Simulation summary

SrGeNb2O8 (C2/m); SevenNet-0 (machine-learned potential); lowest optical phonon at the zone centre (negative if imaginary) 70.15 cm⁻¹
Ca3CdO4 (Pmmm), -1% biaxial strain in the (001) plane; r2SCAN meta-GGA; lowest optical phonon at the zone centre (negative if imaginary) 110.9 cm⁻¹; mean electronic relative permittivity 3.927; long-wavelength refractive index (mean over directions) 1.982
TiTe2 (P63mc); rVV10; lowest optical phonon at the zone centre (negative if imaginary) 20.22 cm⁻¹
AlB2-type magnesium diboride, +1.5% shear strain between [1-100] and [11-20]; HSE06 hybrid DFT; lowest optical phonon at the zone centre (negative if imaginary) 334.0 cm⁻¹
Au1 C1 Mn1 Sc2 (#123), at 4 GPa; r2SCAN meta-GGA (remark: not the ground state); lowest optical phonon at the zone centre (negative if imaginary) 80.31 cm⁻¹
In1 Pd2 Sr1 (#194), -0.5% uniaxial strain along [11-20]; HSE06 hybrid DFT; lowest optical phonon at the zone centre (negative if imaginary) 35.95 cm⁻¹
LuPt (Cmcm), on the lattice of YPt; DFT (PBEsol); lowest optical phonon at the zone centre (negative if imaginary) 73.88 cm⁻¹; electron-phonon coupling constant λ 0.338; electrons' mean free path at 300 K 8.246 nm
Gd3 O1 Sc1 (#221), -2.4% biaxial strain in the (001) plane; MACE-MPA-0 (machine-learned potential) (remark: not the ground state); lowest optical phonon at the zone centre (negative if imaginary) 83.53 cm⁻¹